DFT (PBEsol) predicts that hafnium zirconium titanium nitride (HfZr₃Ti₂N₄) in Cm, #8 has a density of states within about 0.4 eV of the Fermi energy of 0.456 states/eV per atom and a mixing enthalpy with respect to C2/m Zr₂TiN₂ and C2/m Hf₂TiN₂ of -0.513 meV per atom. vdW-DF2 predicts that La3YCo2In2 in Cm has a density of states within about 0.4 eV of the Fermi energy of 0.757 states/eV per atom. r2SCAN meta-GGA predicts that a neutral Ca vacancy defect (VCa) in Ba-Ca-Mg compound BaCaMg in I4mm, #107 (supercell of 27 atoms) has a density of states within about 0.4 eV of the Fermi energy of 1.082 states/eV per atom. DFT (PBEsol) predicts that hafnium niobium vanadium nitride (HfNb₃V₂N₆) in P3m1, #156 has a density of states within about 0.4 eV of the Fermi energy of 0.338 states/eV per atom. SCAN gives titanium cobalt ruthenium silicide (Ti₃Co₂RuSi₃) in Amm2, #38 (remark: doubtful: the average over energy may be far from the value at the Fermi level itself, and can even change the other way) a density of states within about 0.4 eV of the Fermi energy of 0.565 states/eV per atom. DFT (PBEsol) gives HfZr2O in Pnna a density of states within about 0.4 eV of the Fermi energy of 0.577 states/eV per atom. HSE06 hybrid DFT gives a neutral Ni vacancy defect (VNi) in W-Pt-Ni compound WPt₆Ni in P4/mmm, #123 (supercell of 32 atoms) a density of states within about 0.4 eV of the Fermi energy of 0.484 states/eV per atom, a near-E_F spin polarization of -13.48 % and a largest atomic spin magnetic moment of 1.059 μ_B. r2SCAN meta-GGA gives CaZn6Ge2 in P4/mmm a density of states within about 0.4 eV of the Fermi energy of 0.234 states/eV per atom. DFT-LDA predicts that titanium germanide (Ti₅Ge₃) in P6₃/mcm, #193 has a density of states within about 0.4 eV of the Fermi energy of 0.766 states/eV per atom. DFT (PBEsol) gives a neutral Yb vacancy defect (VYb) in CsCl-type YbPd (supercell of 32 atoms) (remark: doubtful: the average over energy may be far from the value at the Fermi level itself, and can even change the other way) a density of states within about 0.4 eV of the Fermi energy of 8.210 states/eV per atom. DFT-LDA gives a neutral Hf vacancy defect (VHf) in hafnium titanium antimonide (HfTiSb) in P4/nmm, #129 (supercell of 24 atoms) a density of states within about 0.4 eV of the Fermi energy of 0.763 states/eV per atom. DFT (PBEsol) gives In on the Sn site (InSn) in Pd-Ag-Sn compound Pd₉Ag₂Sn in P4/mmm, #123 (1 in every 4 substituted) a density of states within about 0.4 eV of the Fermi energy of 0.853 states/eV per atom. HSE06+D3(BJ) gives As₃Se₂ in C2/m, #12 a density of states within about 0.4 eV of the Fermi energy of 0.301 states/eV per atom. HISS predicts that a neutral Ca vacancy defect (VCa) in Ca-La-Zn compound CaLa₂Zn₃ in P4/mmm, #123 (supercell of 24 atoms) has a density of states within about 0.4 eV of the Fermi energy of 0.627 states/eV per atom. DFT (PBEsol) predicts that the Fe-Cu-Al-In compound Fe₂Cu₄AlIn₇ in C2, #5 has a density of states within about 0.4 eV of the Fermi energy of 0.588 states/eV per atom, a near-E_F spin polarization of -47.68 %, a largest atomic spin magnetic moment of 1.274 μ_B and a mixing enthalpy with respect to I4/mmm FeCu₂Al₄ and I4/mmm FeCu₂In₄ of 14.26 meV per atom. r2SCAN+D3(BJ)-ATM predicts that N on the C site (NC) (site 2 of 5) in Si₈C₇Ge in Pmm2, #25 (1 in every 14 substituted) has a density of states within about 0.4 eV of the Fermi energy of 0.097 states/eV per atom.